Computed values

r2SCAN gives YIrP (Pnma) an average volume per atom of 17.0 Å³ per atom.
r²SCAN+rVV10 gives NaSH (P6₃mc) a heat of formation of -0.72 eV atom⁻¹. In experiments on NaSH (R-3m), the formation enthalpy is -56.5 kcal/mol (298 K).
PBEsol predicts that Li₇Ba₂Pd (R3m) has an average volume per atom of 26.5 Å³ per atom.
r²SCAN+rVV10, from the Fermi surface predicts that Fe3Rh2Ge (P-3m1) has a ⟨ħω_p⟩ of 4.45 eV.
perturbation theory (r²SCAN) predicts that LiIrS₂ (P3̄m1) (temperature: 300, bands: hse06, carriers: holes, doping: 19) has an ε_∞ (AMSET input) of 10.0.
r²SCAN+rVV10 predicts that YAlC (Cmcm) has a bandwidth of hyperbolic dispersion of 0.00 eV, a CIE 1976 a,b chroma of 6, a perceptual lightness L* of 73, a CIELAB a* of -5, a b* (yellowness/blueness) of 3 and a smallest eigenvalue of the plasma frequency tensor of 2.35 eV.
r2SCAN predicts that CaGa₂Ge₂O₈ (P2₁/c) has a heat of formation of -2.18 eV atom⁻¹.
r2SCAN gives ScO(OH) (R3m) a total magnetic moment per atom of 0.00 Bohr magnetons per atom.
r2SCAN gives rhombohedral NaNbO₃ (R3c) a static dielectric constant of 39.8. Experimentally, NaNbO3 (Pbcm) has a static permittivity of 260 (298 K, at 1 kHz).
PBEsol predicts that Cs4HgC16 (P-3m1) (wavelength: 633, thickness: 10) has a polarised reflectance contrast ΔR at 633 nm of 34 points and an a* minus b* in the CIE L*a*b* colour space of 2.
r²SCAN, of the electrons alone, at long wavelengths gives SrHgO₂ (R3̄m) a refraction index of 1.889 and a Δn of 0.281.
r2SCAN gives SrCaNCl (R3m) an average volume per atom of 20.9 Å³ per atom.
r2SCAN predicts that Ba₂Y₆Mg₇ (I4/mmm) has a heat of formation of -0.08 eV atom⁻¹.
DD-r²SCANH with spin-orbit coupling predicts that LuBr3 (R-3) has a calculated energy gap of 6.24 eV.
an independent-particle absorption spectrum (r²SCAN, shifted to HSE06's gap) gives Na₃InSiS₄ (P2₁) a birefringence at 589 nm of 0.092, a n at 589 nm of 2.25 and a calculated absorption onset relative to the band gap of 0.08 eV.
r²SCAN+rVV10 gives KSr₂NF₂ (P3̄m1) an average volume per atom of 18.5 Å³ per atom.